{"compound": "Y₂ZrNi₂", "space_group": "Immm, #71", "method": "DFT (r2SCAN)", "Ni–Ni nearest-neighbor distance [angstrom]": 2.48, "minimum Zr–Ni interatomic distance [angstrom]": 2.56, "minimum Y–Ni interatomic distance [angstrom]": 2.91}